DFT results

PBE run on B4C4CaPb (I422) (remark: doubtful: the cell and its end members may not have kept one structure) finished: energy of mixing ΔE_mix (reference states: CaB2C2 and PbB2C2, both in space group I4/mcm) = 15.63 meV atom⁻¹